Calculated properties

| Compound | Method | Shortest distance across the interface [Å] | Interface dipole [eV] |
|---|---|---|---|
| Sn(100) [I4₁/amd]/Ba₂ZnAs₂(010) [Ibam] stack | r2SCAN+rVV10 | 2.79 | 2.03 |
| P63/mmc Zr(10-10) on Fm-3m MgO(100), fit 2 | r2SCAN+rVV10 | 2.28 | 2.19 |
| ThRh₃(110) [Pm-3m]/P(010) [Cmce] stack | r2SCAN+rVV10 | 2.16 | -0.212 |
| Ag(110) [Fm-3m]/ZrOS(110) [P2₁3] stack | r2SCAN+rVV10 | 2.48 | -0.274 |
| TiAl₃(001) [I4/mmm]/SrGa₄O₇(110) [C2/c] stack, lattice match 2 | r2SCAN+rVV10 | 1.86 | 1.14 |
| NiAl(110) [Pm-3m]/Si₃N₄(10-10) [P31c] stack | r2SCAN+rVV10 | 1.83 | -0.931 |
| LaRh₂(111) [Fd-3m]/Li₂O(111) [Fm-3m] stack | r2SCAN+rVV10 | 2.63 | 1.98 |
| MoO₂(10-1) [P2₁/c]/KErS₂(10-14) [R-3m] stack | r2SCAN+rVV10 | 2.29 | 1.81 |
| VB₂(10-12) [P6/mmm]/CdTe(110) [F-43m] stack | r2SCAN+rVV10 | 2.58 | -0.400 |
| HoHg(110) [Pm-3m]/SiC(110) [F-43m] stack | r2SCAN+rVV10 | 2.29 | -1.30 |
| Fm-3m Ag(100) on I4/mmm Ca4Sb2O(001) | r2SCAN+rVV10 | 2.81 | 1.30 |
| HfSiS(001) [P4/nmm]/RbCl(100) [Fm-3m] stack | r2SCAN+rVV10 | 3.51 | 0.167 |